Simulation summary

polycrystalline L12 Al3Sc interconnect line with no liner, trench twice as deep as wide, 295 K, diffuse walls, grains as long as the conductor is wide by r2SCAN + a Boltzmann-Landauer line model (remark: not checked against measurements; some of the line model's inputs missed their lab checks; the comparison may favor copper; the grain boundaries' resistance may depend on the cell) => line resistance relative to a Cu line with a 1 nm liner, 10 nm wide trench 2.71, line resistance relative to a Cu line with a 1 nm liner, 20 nm wide trench 3.34, line resistance relative to a Cu line with a 1 nm liner, 50 nm wide trench 3.69
a polycrystalline fcc Au interconnect line with a 1 nm nonconducting liner, trench twice as deep as wide, 295 K, diffuse walls, grains as long as the conductor is wide by r2SCAN + a Boltzmann-Landauer line model (remark: not checked against measurements; some of the line model's inputs missed their lab checks; the comparison may favor copper; the functionals differ widely on the bulk resistivity; the grain boundaries' resistance may not be converged; the grain boundaries' resistance may depend on the cell) => line resistance relative to a Cu line with a 1 nm liner, 10 nm wide trench 1.36, line resistance relative to a Cu line with a 1 nm liner, 20 nm wide trench 1.41, line resistance relative to a Cu line with a 1 nm liner, 50 nm wide trench 1.51
polycrystalline hcp Ru interconnect line with a 1 nm nonconducting liner, trench twice as deep as wide, 295 K, diffuse walls, grains as long as the conductor is wide by r2SCAN + a Boltzmann-Landauer line model (remark: not checked against measurements; some of the line model's inputs missed their lab checks; the comparison may favor copper; the functionals differ widely on the bulk resistivity; the grain boundaries' resistance may not be converged) => line resistance relative to a Cu line with a 1 nm liner, 10 nm wide trench 2.05, line resistance relative to a Cu line with a 1 nm liner, 20 nm wide trench 2.35, line resistance relative to a Cu line with a 1 nm liner, 50 nm wide trench 2.89
a polycrystalline CsCl-type RuAl interconnect line with a 1 nm nonconducting liner, trench twice as deep as wide, 295 K, diffuse walls, grains as long as the conductor is wide by r2SCAN + a Boltzmann-Landauer line model (remark: not checked against measurements; some of the line model's inputs missed their lab checks; the comparison may favor copper; the grain boundaries' resistance may not be converged; a grain boundary is taken without spin, though a magnetic state lies lower; another form of a grain boundary would change it) => line resistance relative to a Cu line with a 1 nm liner, 10 nm wide trench 3.15, line resistance relative to a Cu line with a 1 nm liner, 20 nm wide trench 3.25, line resistance relative to a Cu line with a 1 nm liner, 50 nm wide trench 3.53